Computed values

With optB88-vdW//rev-vdW-DF2, we obtain for the reaction N2H4* → 2 NH2* on Ru(0001) precovered with 1.9 chd per nm² (1.59 nm² cell, chd: 1,3-cyclohexadiene) (remark: the same calculation in rev-vdW-DF2 missed its lab check on clean surfaces' barriers; the clean surface's cell may differ in width) an E_TS(covered) − E_TS(clean), both relative to the gas phase of 0.34 eV.